Computed values

Within r2SCAN+D3(BJ), P at the S position (P_{S}) in K2WO3S (P-1, triclinic) (1 out of 4) is found to have a substitution energy of 3.11 eV.

Within HSE06 hybrid DFT, Zn at the Mg position (Zn_{Mg}) in rubidium magnesium hydride (Rb3MgH5) (I4/mcm, tetragonal) (1 out of 4) (remark: doubtful: it includes the strain energy of another functional's geometry) is found to have a substitution energy of -0.05 eV.